First-principles data

1. wurtzite Al0.75Sc0.25N alloyed with B at 8.33% of the cation sites, (0001)-oriented film at +1% biaxial strain, single Al32Sc12B4N48 special quasirandom structure, monodomain: r2SCAN (remark: not checked against measurements) piezoelectric stress constant e33 2.44 C/m², piezoelectric stress constant e31 -0.54 C/m², piezoelectric stress constant e15 -0.17 C/m², e31,f -1.83 C/m²
2. polar orthorhombic (Pca21) ZrO2 with S on 6.25% of the anion sites, stress-free, Zr32O60S4 cell, single domain, axis 1 the long one and 3 along the polarization as counted from fluorite: PBEsol (remark: not checked against measurements) piezoelectric stress constant e33 -1.69 C/m², piezoelectric stress constant e31 -1.11 C/m², piezoelectric stress constant e32 -2.21 C/m², piezoelectric stress constant e15 -0.31 C/m², piezoelectric stress constant e24 0.55 C/m²
3. polar orthorhombic HfO2 (space group 29) with a cation-site Ti fraction of 6.25%, single-domain (001) epitaxial film at -1% in-plane biaxial strain, single Hf30Ti2O64 SQS, 1 ∥ long axis, 3 ∥ polarization defined relative to the fluorite phase: PBEsol (remark: not checked against measurements) piezoelectric stress constant e33 -1.07 C/m², piezoelectric stress constant e31 -1.47 C/m², piezoelectric stress constant e32 -1.55 C/m², piezoelectric stress constant e15 -0.20 C/m², piezoelectric stress constant e24 0.81 C/m²
4. wurtzite Ga0.75Sc0.25N alloyed with Y at 16.7% of the cation sites, no applied stress, one SQS realization with cell contents Ga28Sc12Y8N48, uniformly poled (one domain): r2SCAN (remark: not checked against measurements) piezoelectric stress constant e33 2.19 C/m², piezoelectric stress constant e31 -0.58 C/m², piezoelectric stress constant e15 -0.26 C/m², e31,f -1.96 C/m²
5. wurtzite Al0.67Sc0.33N alloyed with Y at 16.7% of the cation sites, (0001)-oriented film at -2% biaxial strain, single Al24Sc16Y8N48 special quasirandom structure, monodomain: r2SCAN (remark: not checked against measurements) piezoelectric stress constant e33 2.20 C/m², piezoelectric stress constant e31 -0.79 C/m², piezoelectric stress constant e15 -0.39 C/m², e31,f -2.22 C/m²
6. polar orthorhombic (Pca21) HfO2 with Nb on 12.5% of the cation sites and N on 6.25% of the anion sites, stress-free, one quasi-random Hf28Nb4O60N4 cell, single domain, axis 1 the long one and 3 along the polarization as counted from fluorite: r2SCAN (remark: not checked against measurements) piezoelectric stress constant e33 -1.12 C/m², piezoelectric stress constant e31 -2.21 C/m², piezoelectric stress constant e32 -1.58 C/m², piezoelectric stress constant e15 -0.44 C/m², piezoelectric stress constant e24 0.68 C/m²
7. wurtzite ZnO with 8.33% Li and 8.33% Ga on the cation sublattice, no applied stress, one SQS realization with cell contents Zn40Li4Ga4O48, uniformly poled (one domain): PBEsol (remark: not checked against measurements) piezoelectric stress constant e33 1.21 C/m², piezoelectric stress constant e31 -0.64 C/m², piezoelectric stress constant e15 -0.47 C/m², e31,f -1.25 C/m²
8. polar orthorhombic ZrO2 (space group 29) with a cation-site Ce fraction of 12.5%, single-domain (111) epitaxial film at -2% in-plane biaxial strain, single Zr28Ce4O64 SQS, 1 ∥ long axis, 3 ∥ polarization defined relative to the fluorite phase: r2SCAN+rVV10 (remark: not checked against measurements) piezoelectric stress constant e33 -2.42 C/m², piezoelectric stress constant e31 -1.06 C/m², piezoelectric stress constant e32 -2.00 C/m², piezoelectric stress constant e15 -0.05 C/m², piezoelectric stress constant e24 0.84 C/m²
9. wurtzite GaN alloyed with Lu at 33.3% of the cation sites, no applied stress, one SQS realization with cell contents Ga32Lu16N48, uniformly poled (one domain): r2SCAN (remark: not checked against measurements) piezoelectric stress constant e33 1.66 C/m², piezoelectric stress constant e31 -0.55 C/m², piezoelectric stress constant e15 -0.27 C/m², e31,f -1.42 C/m²
10. Hf0.5Zr0.5O2:Gd (Pca2₁, 6.25% cation-site substitution, 1.56% of O sites vacant for charge balance), single-domain (111) epitaxial film at +2% in-plane biaxial strain, single Hf15Zr15Gd2O63 SQS, 1 ∥ long axis, 3 ∥ polarization defined relative to the fluorite phase: r2SCAN+rVV10 (remark: not checked against measurements) piezoelectric stress constant e33 -1.48 C/m², piezoelectric stress constant e31 -2.27 C/m², piezoelectric stress constant e32 -1.99 C/m², piezoelectric stress constant e15 -0.34 C/m², piezoelectric stress constant e24 0.69 C/m²
11. polar Pca2₁ phase of HfO2 with 6.25 cat.% Sc and 6.25 cat.% Nb, σ = 0, Hf28Sc2Nb2O64 SQS (one configuration), monodomain, direction 1 = longest axis, direction 3 = +P defined from the fluorite structure: PBEsol (remark: not checked against measurements) piezoelectric stress constant e33 -1.33 C/m², piezoelectric stress constant e31 -1.72 C/m², piezoelectric stress constant e32 -1.47 C/m², piezoelectric stress constant e15 -0.27 C/m², piezoelectric stress constant e24 0.71 C/m²
12. polar Pca2₁ phase of HfO2 with 6.25 cat.% Lu and 6.25 cat.% Nb, σ = 0, Hf28Lu2Nb2O64 SQS (one configuration), monodomain, direction 1 = longest axis, direction 3 = +P defined from the fluorite structure: r2SCAN (remark: not checked against measurements) piezoelectric stress constant e33 -1.29 C/m², piezoelectric stress constant e31 -2.01 C/m², piezoelectric stress constant e32 -1.52 C/m², piezoelectric stress constant e15 -0.31 C/m², piezoelectric stress constant e24 0.68 C/m²